Formula & Symmetry & Method & Result \\
\hline
Ba2GaPSe2 & #62 & r2SCAN & ρ 4.99 g cm⁻³; atomisation energy per atom 4.15 eV atom⁻¹ \\
MgNiO2 & #166 & r2SCAN+U & ρ 5.18 g cm⁻³; decomposition energy ΔEd (compound minus competing phases) 15 meV atom⁻¹ \\
Cs4ZnSnBi2Te2 & #115 & HSE06 & ρ 5.38 g cm⁻³; decomposition energy ΔEd (compound minus competing phases) 201 meV atom⁻¹ \\
ordered Rb0.5Na0.5NbSe2 & #194 & r2SCAN+rVV10 & ρ 5.80 g cm⁻³; decomposition energy ΔEd (compound minus competing phases) 33 meV atom⁻¹ \\